DFT results

According to HISS+SOC, the (11-20) surface of In2Ga2PSb3 (space group P3m1) (6.5 Å film) has an ionization potential of 5.5 eV.
According to LDA, a neutral In monovacancy (V_In) in ordered In₀.₂₅Ga₀.₇₅Te₀.₅Se₀.₅ (space group R3m) (32-atom host supercell) (remark: doubtful: the moment doesn't fit the electron count, so bands are partly filled on this k-mesh) has a total spin magnetic moment of the cell of 0.555 Bohr magnetons and a maximum spin magnetic moment on a single atom of 0.082 Bohr magnetons.
According to r2SCAN+D3(BJ), Bi₂OS₂ (space group C2/m) has an average electron effective mass of 0.28 mₑ.
At the GGA-PBEsol level, Co substituting for Cu (Co_Cu) (4-fold site) in Ca₂MgCu₃As₄ (space group C222) (on 1 of 9 sublattice sites) shows a mean density of states in a window of roughly ±0.4 eV centred on EF of 0.277 states/eV per atom, a near-EF spin polarization of -40.39 %, a total spin magnetic moment of the cell of 1.761 Bohr magnetons and a maximum spin magnetic moment on a single atom of 1.278 Bohr magnetons.
According to LDA, Pd2CoCuIn8 (space group I4/mmm) has a mean density of states in a window of roughly ±0.4 eV centred on EF of 0.440 states/eV per atom.
According to r²SCAN, a (010) film of In5Ge (about 8 Å thick, with Al for the outermost In) has a work function Φ of 4.2 eV.
According to r²SCAN, Y₃Sc₃AsS₅ (space group Cm) has a V/N of 20 Å3/atom.
At the HSE level, Ba2HfO4 (space group I4/mmm) shows a unit-cell parameter c of 13.43 angstrom, a theoretical density of 7.429 g/cm³, an average nearest-neighbor distance ⟨dNN⟩ of 2.241 angstrom and a mean Hf–neighbor distance (6 nearest neighbors) of 2.080 angstrom.
At the HISS level, the (11-20) surface of MgCd2HgTe4 (space group R3m) (6.9 Å film) shows a conduction band minimum below the vacuum level of 3.5 eV.
According to OFR2, PdNi₅ (space group P3̄m1) has a mean density of states in a window of roughly ±0.4 eV centred on EF of 1.359 states/eV per atom, a near-EF spin polarization of -67.58 % and a maximum spin magnetic moment on a single atom of 0.711 Bohr magnetons.
At the PET-OMat-S (machine-learned potential) level, the (10-10) surface of RuIr (space group P-3m1) (9.4 Å film) shows a surface energy γ of 2.7 J/m².
According to HSE, the (112̄0) surface of V₂AlN (space group R3̄m) (5.7 Å thick film) (remark: doubtful: it includes the strain energy of another functional's geometry) has a surface energy γ of 2.2 J/m².